formula, space group, system, theory, remark, result
SiH3Cl* → SiH3* + Cl* step on CsCl-type RuSi(110) with Ru/Si termination and 16.5 Ru atoms nm⁻² of precoverage, -, cell cross-section 0.97 nm^2, rev-vdW-DF2, "this method missed its lab check on clean surfaces' barriers; the surface itself rearranges; the program warned about an electronic state; only an estimate, as no saddle converged; a reactant or product has no intact minimum", activation barrier for the back reaction starting from separately adsorbed products 3.15 eV; apparent activation energy relative to the gas-phase reactant -0.20 eV
"Al+V co-substituted HfO2 with the tetragonal P42/nmc structure (cation-site fractions: 6.25% Al, 6.25% V)", -, "unstressed, disorder represented by a single Hf28Al2V2O64 quasirandom cell", DFT-PBEsol, "the same calculation in r2SCAN+rVV10 missed its lab check; the tetragonal cell is distorted, and is tetragonal only on average", energy relative to the polar o-phase (Pca2_1) -14.3 meV per formula unit
"hydroxylated monoclinic HfO2(-111) surface (2.3 terminal OH/nm², 2.3 bridging OH/nm²)", -, "surface Hf atom (bonded to 7 O and H; 2.0 Å below the adsorbate-free surface's top heavy atom) beside intact adsorbed SiH3(NEt2), at a coverage of 0.76/nm²", r2SCAN ΔSCF on r2SCAN+rVV10 geometries, "its lab check passed, but had no case like this; less sure for a transition metal in a compound", "XPS chemical shift of Hf 4f7/2 from the substrate component 0.09 eV; Hf 4f7/2 CLS in the initial-state approximation, relative to the substrate peak 0.10 eV; final-state contribution to the Hf 4f7/2 core-level shift relative to the substrate peak -0.01 eV"
"AlN(0001), with three F for every four top Al atoms", -, "surface Al atom (bonded to F and 3 N; 1.7 Å below the adsorbate-free surface's top heavy atom; one of 2 alike) beside intact adsorbed ZrCl4, coverage 1.00 per nm²", r2SCAN on r2SCAN+rVV10 geometries, the slab has an unscreened polarization field; a bond of the surface opens, "Bader charge on Al in the ground state 2.43 e; Al Bader charge (core-hole state, incl. hole charge) 2.77 e; full span of initial-state Al 2p3/2 XPS shifts within the set of like atoms (highest − lowest) 0.54 eV"
alpha-Al2O3, R-3c, "complex formed by an O-site vacancy and substitutional Zn on the Al site, charge 0, spin 1/2, about C1 symmetry, nucleus: Al with 5 O at 1.83 to 1.95 Å, 3.09 Å from the atom with the most spin", r2SCAN on HSE06 geometries, -, ²⁷Al CQ 6.52 MHz; spin-up minus spin-down electron count in the atom's Voronoi cell 0.190 electrons
Zr, P6_3/mmc, La in solid solution, DFT-r2SCAN, this method missed its lab check on differences between solutes, "activation energy for vacancy-mediated diffusion at equilibrium, referenced to the most stable site 2.74 eV"
zinc-blende CdS, F-43m, substitutional Mn on the Cd site, DFT-r2SCAN, -, Bader charge on Mn for defect charge state q = 0 1.24 e
near-interfacial nitrogen vacancy in the Si3N4/GaN(1-100) system, -, "1.3 Å inside amorphous Si3N4 from interface 2, site coordinated by 3 Si, Fermi level at the valence band maximum of GaN, relative to N2 molecules", DFT-HSE06, one site in one model; not converged with the cell's size; not checked against measurements, formation energy of the +1 charge state -0.72 eV; formation energy of the -1 charge state 6.80 eV
NH2 on CH3/Ru(0001) at a precoverage of 5.9 CH3/nm², -, cell cross-section 1.02 nm^2, optB88-vdW//rev-vdW-DF2, the same calculation in rev-vdW-DF2 missed its lab check on clean surfaces, formation energy w.r.t. NH3(g) + H2(g) -0.62 eV; adsorption energy relative to that on the clean surface (positive = destabilized) 0.11 eV
amorphous Al2O3 on an amorphous SiO2 substrate, -, Si atom (bonded to 4 O at 1.56 to 1.82 Å; 2.4 Å from the defect's centre; 2.2 Å into the amorphous SiO2 from the interface) at interstitial O (charge +1; spin moment 1 μB; 0.1 Å into the amorphous Al2O3 from the interface) in a stack, DFT-HSE06, one small model of the interface; a lower structure may be missing, Si IAO charge (ground state) 1.84 e
otherwise hydrogen-terminated Si(110) surface, -, "reaction Br* + H* → HBr(g) (recombinative desorption) at two top atoms that face each other across a trough (Si-Br and Ge-H), slab area 1.25 nm² per cell", r2SCAN+rVV10, -, "μ_after − μ_before for the surface in this step (per cell, outward component, without any gaseous product) 0.08 e Å"
"silicon (100) (clean p(2×2) buckled-dimer starting surface, added chlorine coverage 13.5 nm⁻²)", -, "one impact of a neutral 25 eV Ar atom, 0 K slab, normal-incidence trajectory whose line lies 1.76 Å from Cl 2.7 Å under the top and 1.50 Å from Si 7.7 Å under the top, taken at the projectile's force maximum", r2SCAN molecular dynamics, "one trajectory, not a mean", "instantaneous force on the projectile 11.8 eV/Å; nearest-neighbour projectile–Si separation dNN 1.91 Å; depth of the projectile relative to the highest host atom (positive below, negative above) 6.61 Å; projectile kinetic energy 4.85 eV"
the reaction CH3OH* → CH3O* + H* on Mo(321) precovered with 1.8 acac per nm², -, "1.67 nm² cell, acac: acetylacetonate", rev-vdW-DF2, this method missed its lab check on clean surfaces' barriers; the layer has a lower arrangement that the search missed; the clean surface's cell may differ in width, "TS energy shift, covered minus clean surface, gas-referenced -0.01 eV"
gas-phase dissociative electron attachment e⁻ + BCl2(iPr-amd) → BCl2⁻ + iPr-amd, -, "iPr-amd: N,N'-diisopropylacetamidinato", B2GP-PLYP-D3(BJ)//ωB97X-D3(BJ), not checked against measurements, thermochemical onset at 0 K 4.26 eV
monoclinic ZrO2, P21/c, "C on O's site next to Si on Zr's site, charge -1, spin 1/2, on the O site with 4 Zr at a mean 2.21 Å, about C1 symmetry, nucleus: Zr with 6 O at 2.04 to 2.30 Å and 1 C at 2.38 Å, 2.38 Å from the atom with the most spin", DD-PBE0 on HSE06 geometries, this charge is never the stable one, ⁹¹Zr nuclear quadrupole coupling constant (NQCC) -29.9 MHz; spin-up minus spin-down electron count in the atom's Voronoi cell 0.060 electrons
non-crystalline In–Ga–Zn oxide with [In]:[Ga]:[Zn] = 3:2:1, -, "O atom (bonded to 3 In and 1 Ga; 2.83 Å from the defect) at interstitial H (charge -1; as a hydroxyl; nearest metals In at 2.6 Å, In at 2.6 Å, Ga at 2.7 Å, In at 2.7 Å and Ga at 3.0 Å)", LAK on r2SCAN geometries, "such values missed their lab check; a learned potential made the glass; it may ionize in a larger cell; metals trap two of the electrons, and in HSE06 such forms are almost never as stable as charge +1", ¹⁷O NMR quadrupolar coupling parameter C_Q 1.86 MHz